Computed values

CsMnI₃ in Pm3̄m, #221; HSE; mass density 4.713 g/cc; mean nearest-neighbour (NN) spacing 3.168 Å; lattice parameter a 5.851 Å; mean I-site bond distance (CN = 2) 2.925 Å
KBa₂BiO₅ in Immm, #71, -1.5% (010) biaxial strain, out-of-plane dimension fixed; HSE; electron effective mass m* 0.69 m0
IrMn7 in Fm-3m; MACE-MPA-0 (machine-learned potential); Hill shear modulus 83.86 GPa; aggregate Young's modulus Y (VRH) 210.8 GPa; stiffness matrix element C11 207.7 GPa; stiffness matrix element C12 112.6 GPa; stiffness matrix element C44 122.6 GPa; Voigt-Reuss-Hill Poisson ratio ν_VRH 0.257
stannite Cu2ZnSiTe4 in I-42m, +2.4% biaxial strain in the (001) plane; HSE; lattice parameter a 6.137 Å; length of lattice vector c 11.66 Å; mass density 5.530 g/cc; mean nearest-neighbour (NN) spacing 2.585 Å; shortest Zn–neighbor distance in the first coordination shell 2.723 Å; first-shell Zn bond distance (max.) 2.723 Å [measured: unstrained Cu2ZnSiTe4 (stannite, I-42m): density = 5.77 g/cm³ (300 K, X-ray); unstrained Cu2ZnSiTe4 (tetragonal, I-42m): a = 5.98, c = 11.78 Å]